three-step thermal ALD of W on the W(110) surface with sequential W(C6H6)2, NH3 and H2 exposures, doses: 10 Pa for 2 s then 100 Pa for 10 s then 100 Pa for 10 s, with 5 s purges | a mean-field microkinetic model on optB88-vdW//rev-vdW-DF2 (worse than guessing on published processes) (remark: this model missed its lab check; the model has no sink for the precursor's carbon, so any that stays limits growth; saturation is unsure, as dense layers rebuild the surface; no growth of W, with solid WC favoured; that may be false, as this functional puts deposition too far uphill; the lack of growth may be false, as a ligand can't leave in the model) | net number of W atoms deposited per unit area per cycle at 100 °C 0.00 atoms/nm²